Computed values

Cd4As2IBr (I-42m) by r²SCAN+rVV10 -> net magnetic moment 0.00 μB/atom
LaCdAsO (P4/nmm) by r²SCAN+rVV10 -> net magnetic moment 0.00 μB/atom
Mn2VI6 (Pnnm) by r²SCAN+U+rVV10 -> net magnetic moment 0.00 μB/atom
Y2Al (P6_3/mmc) by r²SCAN (remark: the magnetic order is undecided) -> net magnetic moment 0.24 μB/atom
GeSi2O2 (P42/mcm) by r²SCAN -> net magnetic moment 0.00 μB/atom
CuScSiS4 (I-4) by r²SCAN -> net magnetic moment 0.00 μB/atom
BaHfAl (Pnma) by r²SCAN -> net magnetic moment 0.31 μB/atom
SbB2O3F3 (P-1) by r²SCAN+rVV10 -> net magnetic moment 0.00 μB/atom
LiBa4MnWTeO12 (P-3m1) by r²SCAN+U -> net magnetic moment 0.00 μB/atom
Ti6Ge (C2/m) by r²SCAN -> net magnetic moment 0.00 μB/atom
MgGa2C2 (P-6) by r²SCAN -> net magnetic moment 0.00 μB/atom
NiFe2O4 (diiron nickel tetraoxide) (C2/m) by HSE06 -> net magnetic moment 0.00 μB/atom; vs lab value: NiFe2O4 (inverse spinel, Fd-3m): saturation moment per atom = 0.329 μB (extrapolated to 0 K)